Calculated properties

## Sc3InGaN5 in I4mm, +1% uniaxial strain along [001]
PBE results
calculated E_gap: 0.5 eV

## InSc2BN4 in No. 8, -0.75% biaxial strain in the (010) plane
RPBE results
remark: doubtful: this method may have relaxed the cell to another structure than the given one
calculated E_gap: 0.9 eV

## rutile TiO2 in No. 136
GW (G0W0@PBE) results
calculated E_gap: 3.1 eV
experimental value: band gap 3.02 eV (rutile, indirect)

## Cd4MgSe5 in I-4m2
HSE06 results
calculated E_gap: 1.8 eV

## In4GaAlAs6 in No. 156
HSE03 results
calculated E_gap: 0.4 eV

## ordered Zr0.75Ti0.25O2 in No. 38
HSE06 results
calculated E_gap: 4.3 eV

## YGaN2 in R-3m
AM05 results
calculated E_gap: 1.4 eV

## Be2MgZn2O5 in No. 8, +3% biaxial strain in the (001) plane
HSE06@PBE results
calculated E_gap: 4.2 eV

## GaB4N3P2 in No. 160
GFN1-xTB (tight binding) results
calculated E_gap: 0.8 eV

## Sr2HfSnO6 in I4/m
HSE06 results
calculated E_gap: 5.9 eV

## Y2ScAlO6 in No. 187
PBE results
calculated E_gap: 3.1 eV

## TiV2NbO8 in Cmmm
SCAN results
calculated E_gap: 0.0 eV